First-principles data

At the LAK on r2SCAN geometries level, a Zn atom (neighbours O at 1.90, 1.94, 2.00 and 2.03 Å; nearest metal Ga at 2.87 Å; 4.66 Å from the defect) at an O vacancy (charge +1; the missing O was bonded to 3 Ga; nearest metals Ga at 1.7 Å, Ga at 1.8 Å, Ga at 1.9 Å, Zn at 3.5 Å and Zn at 3.5 Å) in amorphous 1:3:2 indium-gallium-zinc oxide (remark: a learned potential made the glass; this form is never the stable one in HSE06) shows a net s spin on the atom (in its PAW sphere) of 0.004 electrons, a net p spin on the atom (in its PAW sphere) of 0.003 electrons and a net d spin on the atom (in its PAW sphere) of 0.002 electrons. At the r2SCAN+rVV10 level, lone Nb atom on a substrate-free h-BN monolayer with a four-atom hole left by taking out one B and its three nearest neighbours (remark: not checked against measurements; the atom falls into the opening, which then holds it; leaving the opening costs more) shows a barrier to pass through the sheet from where it lands of 0.00 eV. According to r2SCAN+rVV10, Pbcn HfO2 (epitaxial constraint: polar phase (011), biaxial strain +1%, orientation chosen by lowest energy for this phase) has an effective coordination number of Hf of 5.8, a mean bond length of Hf of 2.072 Å, an effective coordination number of O of 2.9 and a mean bond length of O of 2.072 Å. At the r2SCAN meta-GGA level, an O atom (bonded to 1 In and 3 Zn; 3.79 Å from the defect) at an O vacancy holding one H (charge -1; as H on metal; the missing O was bonded to 4 Zn; nearest metals Zn at 1.1 Å, Zn at 1.6 Å, Zn at 2.2 Å, Zn at 3.2 Å and Zn at 3.3 Å) in amorphous In-Ga-Zn oxide (In:Ga:Zn = 1:1:4) (remark: such values missed their lab check; a learned potential made the glass; metals trap two of the electrons, and in HSE06 such forms are almost never as stable as charge +1; includes a lasting rearrangement of the glass) shows a quadrupole coupling C_Q of ¹⁷O of -1.24 MHz and a field-gradient asymmetry η of 0.52.